First-principles data

compound & symmetry & system & observed & functional & remark & result \\
\hline
monoclinic Ca$_2$MoO$_6$Ta & P2$_1$/m, monoclinic & - & - & r2SCAN & - & atomic volume 12.2 A^3/atom \\
MoP & P-6m2 & - & - & r2SCAN & - & modulus of rigidity (G) 146 GPa; Young's modulus 363 GPa \\
NaAg3O2 & Ibam & - & - & r2SCAN & - & formation energy from the elements -0.57 eV per atom \\
tetragonal HfLa$_3$Pd$_{12}$ & P4/mmm, tetragonal & - & - & r2SCAN & - & atomic volume 17.8 A^3/atom \\
tetragonal AgGeInSe$_4$ & I$\bar{4}$, tetragonal & - & - & HSE06 & - & computed E$_g$^dir 1.88 eV \\
orthorhombic FeNb$_8$ (131) surface & Fmmm, orthorhombic & - & - & r2SCAN+rVV10 & - & WF 4.10 eV \\
ScHf3 & Cmcm & (110) surface & - & r2SCAN & - & surface energy 2.02 J m⁻² \\
triclinic AuO$_4$V & P$\bar{1}$, triclinic & temperature: 300 & - & Boltzmann equation in PET-OMat, on a structure that the potential relaxed and DFT didn't & - & isotropic average of the lattice thermal conductivity κ$_l$ at 300 K from MLP-based BTE calculations 8.15 W/m·K; largest eigenvalue of the κ$_l$ tensor at 300 K (MLIP + BTE) 11.13 W/m·K; LTC in the most thermally resistive direction at 300 K from the phonon Boltzmann equation with MLIP force constants 3.26 W/m·K; max-to-min anisotropy ratio of the phonon thermal conductivity at 300 K from BTE calculations with a machine-learned force field 3.41; mean lattice contribution to the thermal conductivity at 300 K with all elements monoisotopic (Boltzmann equation, machine-learnt potential) 8.15 W/m·K; average phonon linewidth-to-frequency ratio at 300 K from the Boltzmann transport equation with a machine-learned interatomic potential 2.05 % \\
tetragonal Ba$_5$O$_2$Sb$_2$ & P4/mmm, tetragonal & - & - & r2SCAN & - & atomic volume 33.7 A^3/atom \\
Cu2ZnSiS4 & Pmn21 & temperature: 300 & - & HSE06 & - & maximum directional lattice thermal conductivity κ$_{lat}$ at T = 300 K (BTE with HSE06 force constants) 6.87 W/m·K; direction-averaged LTC in the isotopically pure limit at 300 K (phonon BTE at the HSE06 level) 6.25 W/m·K; proportion of heat-carrying phonon scattering due to 4-phonon interactions at 300 K (Peierls-Boltzmann equation, HSE06 hybrid functional) 13.5 %; Λ$_{50}$ at 300 K (phonon BTE, HSE06) 166.7 nm; HSE06 lattice thermal conductivity in the a direction at 300 K from the phonon BTE 6.53 W/m·K; bb component of the lattice thermal conductivity tensor at 300 K (BTE with HSE06 force constants) 5.24 W/m·K \\
monoclinic AgPPtS$_2$ & P2$_1$/c, monoclinic & element: S & - & BSE on r2SCAN & - & redshift of the first sulfur K-edge peak from the conduction band onset by the Bethe-Salpeter equation 0.1 eV; linear dichroism in S K-edge XAS 0.26 Mb \\
rhombohedral MgO$_6$Ti$_2$Zn & R3, rhombohedral & - & - & HSE06 & - & formation energy from the elements -2.81 eV per atom \\
tetragonal FeIn$_3$ & P4$_2$/mnm, tetragonal & - & - & r2SCAN & - & modulus of rigidity (G) 29 GPa; Young's modulus 76 GPa \\
Mg2BiN & R-3m & - & - & HSE06 & - & crystallographic density D$_x$ 6.44 g/cm³; formation energy with respect to competing phases 16 meV atom⁻¹ \\
monoclinic Ir$_2$OSc$_6$ (10$\bar{4}$) surface & P2$_1$/c, monoclinic & - & - & r2SCAN & - & surface energy 1.40 J m⁻² \\
CaAg6Al6 & Immm & - & - & r2SCAN & - & r2SCAN electron-phonon resistivity at 300 K in the lowest-resistivity direction, including any SOC correction 13.06 μΩ-cm \\
CaBe2Ge2-type Pd$_2$Sb$_2$Sr (113) surface & - & - & - & r2SCAN & - & surface energy 0.73 J m⁻² \\
rhombohedral MgO$_{12}$Zr$_6$ & R$\bar{3}$, rhombohedral & - & - & r2SCAN+rVV10 & - & net magnetization 0.10 μB per atom \\
orthorhombic ordered Hg$_{0.25}$Zn$_{0.75}$Se (210) surface & Pmn2$_1$, orthorhombic & - & - & r2SCAN & - & surface energy 0.31 J m⁻² \\
Cu2HgSiS4 & Pmn21 & - & density = 5.218 g/cm³ (wurtz-stannite, 300 K, X-ray) & r2SCAN & - & crystallographic density D$_x$ 5.23 g/cm³; formation energy with respect to competing phases -2 meV atom⁻¹; E$_{coh}$ 3.59 eV per atom \\
rhombohedral O$_6$TlY$_3$ & R$\bar{3}$, rhombohedral & - & - & r2SCAN & - & modulus of rigidity (G) 53 GPa; Young's modulus 141 GPa \\
defect chalcopyrite Al$_2$HgS$_4$ & - & - & - & r2SCAN & without LO-TO splitting & top zone-centre optical mode 455 1/cm \\
orthorhombic CuIr$_2$Sm$_2$ (112) surface & Immm, orthorhombic & - & - & r2SCAN & - & surface energy 1.31 J m⁻² \\
tetragonal InLiTe$_4$Zn$_2$ (001) surface & I$\bar{4}$2m, tetragonal & - & - & r2SCAN+rVV10 & - & surface energy 0.50 J m⁻² \\
rhombohedral AsSnTe$_3$ & R3m, rhombohedral & - & - & r2SCAN, for the best-conducting or the mean polarisation & - & photon energy at which the imaginary part of the interband dielectric function reaches 1 (highest-conductivity polarization or polarization average) 0.34 eV \\
orthorhombic AlP$_3$Sr$_3$ & Cmce, orthorhombic & - & - & r2SCAN+rVV10 & - & r2SCAN-BTE phonon thermal conductivity at 300 K, maximised over all directions 2.88 W/m·K \\
Zr4Pt2N & Fd-3m & element: Pt & - & PBEsol, harmonic & - & Pt RMS thermal displacement per Cartesian direction at 298 K from PBEsol 0.096 Å \\
hexagonal AlN$_3$Sc$_4$ & P6$_3$/mmc, hexagonal & - & - & r2SCAN & - & crystallographic density D$_x$ 3.76 g/cm³; formation energy with respect to competing phases 38 meV atom⁻¹; E$_{coh}$ 5.99 eV per atom; DOS(E$_F$) 0.25 per eV per atom \\
Zn3InAlO6 & R3m & - & - & r2SCAN & - & formation energy from the elements -2.05 eV per atom \\
monoclinic As$_2$In$_2$Sr & P2/m, monoclinic & - & - & r2SCAN & - & formation energy from the elements -0.79 eV per atom \\
tetragonal Hf$_4$NiP & I422, tetragonal & start: r²SCAN & - & G0W0@r2SCAN & - & G0W0 quasiparticle lifetime of electrons 2 eV above the Fermi level 5.0 fs; G0W0 electron inelastic mean free path at 2 eV 1.7 nm; quasihole lifetime at 2 eV from one-shot GW 3.5 fs; hole λ$_{inel}$ (2 eV, G₀W₀) 0.5 nm; G0W0 electron inelastic mean free path at 5 eV 0.5 nm \\
tetragonal AlSiTc & I4mm, tetragonal & - & - & r2SCAN & - & net magnetization 0.00 μB per atom \\